BLYP gives tetragonal Cs5ClBr4 in I4/m (sheared by +4.5% between the [100] and [001] axes) a computed band gap of 4.21 eV.
MACE-MPA-0 (machine-learned potential) predicts that monoclinic Sn3GeSi2N8 in Pm has a volume per atom of 14.0 Å^3/atom.
HSE06 gives BaAg2TiSe4 in I222 (-3% biaxial strain in the (010) plane) a computed band gap of 0.79 eV.
PBEsol gives tetragonal Sn3GeO8 in I-42m a lattice parameter a of 4.953 Å, a lattice constant c of 10.63 Å, a D_calc of 7.088 g/cm^3, an average nearest-neighbour interatomic distance of 1.938 Å, a distance from oxygen to the closest atom in its first coordination shell of 1.793 Å and a maximum distance from O to its first-shell neighbors of 2.218 Å.